SevenNet-l3i5 (machine-learned potential) predicts that Mg₄Te₃SO₁₆ (P4̄3m, cubic) has a frequency of the highest optical mode at Γ in the computed cell of 1123 cm-1.
MACE-MPA-0 (machine-learned potential) predicts that CaZnSO (Pmm2, orthorhombic) has a frequency of the highest optical mode at Γ in the computed cell of 420.6 cm-1.
SevenNet-0 (machine-learned potential) gives TiSbP₃ (Pm, monoclinic) a frequency of the highest optical mode at Γ in the computed cell of 366.1 cm-1.
SevenNet-l3i5 (machine-learned potential) predicts that Y₃Au₃Ag₃In₂Ga (Imm2, orthorhombic) has a frequency of the highest optical mode at Γ in the computed cell of 161.8 cm-1.
PET-OMat-S (machine-learned potential) gives MgCd2STeSe (C2/c) a frequency of the highest optical mode at Γ in the computed cell of 256.6 cm-1.
DFT-LDA gives K₂O₆IBr (R3m, rhombohedral) a frequency of the highest optical mode at Γ in the computed cell of 732.5 cm-1.
SevenNet-0 (machine-learned potential) predicts that IrNiCuAlGa₂ (I4mm, tetragonal) (remark: doubtful: it relaxed to a cell whose proportions differ from the given one's by over 8%) has a frequency of the highest optical mode at Γ in the computed cell of 314.8 cm-1 and a mixing enthalpy with respect to P4mm IrNiCuAl₃ and P4mm IrNiCuGa₃ of 9.015 meV atom⁻¹.
PET-OMAD-S (machine-learned potential) predicts that Cu₄Ag₂PdIn₃Sn₂ (Pm, monoclinic) has a frequency of the highest optical mode at Γ in the computed cell of 223.1 cm-1.
PET-OMat-S (machine-learned potential) predicts that CsRbInBiI₆ (F4̄3m, cubic) has a frequency of the highest optical mode at Γ in the computed cell of 111.5 cm-1.
MACE-MPA-0 (machine-learned potential) gives K₂I₃Br (C2/m, monoclinic) a frequency of the highest optical mode at Γ in the computed cell of 169.9 cm-1 and a mixing enthalpy with respect to C2/m KBr₂ and C2/m KI₂ of 54.55 meV atom⁻¹.
HSE06 hybrid DFT gives CaPtGe (P2₁3, cubic) a frequency of the highest optical mode at Γ in the computed cell of 266.6 cm-1 and an isotropic Poisson ratio (VRH) of 0.434.
GGA-PBEsol predicts that cubic Cs₂NaLaBr₆ has a frequency of the highest optical mode at Γ in the computed cell of 181.3 cm-1.